Simulation summary

When Al<sub>4</sub>In<sub>2</sub>P<sub>3</sub>Sb<sub>3</sub> (space group P3m1, trigonal) (keeping the In<sub>2</sub>Ga<sub>4</sub>P<sub>3</sub>Sb<sub>3</sub> lattice) is calculated with sX-LDA, the theoretical smallest direct gap is 0.668 eV.

When PbGe3O8 (space group Cmmm) is calculated with MN12-SX, the theoretical smallest direct gap is 2.080 eV.

When F<sub>6</sub>GaY (space group Fm-3m, cubic) (biaxial ε<sub>∥</sub> = +1%, (001) plane) is calculated with HSE, the theoretical smallest direct gap is 8.865 eV.

We ran MN12-SX on Ag<sub>2</sub>Cl<sub>6</sub>PbSr (space group R-3, rhombohedral) (ε_[1-100] = -1.5%, uniaxial) and found that its theoretical smallest direct gap is 4.758 eV.